Calculated properties

| Formula | Symmetry | Case | Theory | Result |
|---|---|---|---|---|
| Ga5Al3N7Sb | P3m1, no. 156 | - | PBEsol | enthalpy of formation -0.68 eV atom⁻¹ |
| MgHgBe2Te4 | P3m1 | - | LDA | electron effective mass 0.11 m_e |
| In3P2As | P-3m1, no. 164 | under uniaxial strain of -1% in the [0001] direction | r2SCAN | average DOS within approximately ±0.2 eV of the Fermi level 0.450 states/eV per atom; direction-averaged ωp 5.898 eV; ħω_p,ab 5.935 eV; intraband plasma frequency ωp (E ∥ c) 5.822 eV; (ρλ)_avg over directions 11.34 10⁻¹⁶ Ω m²; ρλ figure of merit for basal-plane transport 11.29 10⁻¹⁶ Ω m² |
| SrGaAlTe4 | P4/nbm, no. 125 | - | HSE06 | bulk elastic modulus 25 GPa |